Calculated properties

We ran transition-state theory on HSE06-D3(BJ)//r2SCAN+rVV10 on the reaction MoCl5 → MoCl4* + Cl* at a full inhibitor layer of acetic acid (bound by AcOH + OH* → C2H3O2* + H2O; 5.7 per nm²) on native oxide of Co metal (wurtzite CoO(0001) model, 5.7 bridging OH groups per nm²) (lateral cell area 1.40 nm², under 10 Pa of gas) (remark: not checked against measurements; a higher saddle may lie on the way; a surface atom is drawn up, over an unknown barrier; from a constrained structure, not a true saddle; its electronic state is in doubt; the adsorbed precursor is ionized, so this holds only at about one per cell; the constraint may raise the top; with estimated vibrations) and found that its log10 of the net rate per site in s⁻¹ at 250 °C, ignoring competing reactions is -24.5, its log10 of the net rate per site in s⁻¹ at 400 °C, ignoring competing reactions is -19.2 and its log10 of the net rate per site in s⁻¹ at 550 °C, ignoring competing reactions is -15.8.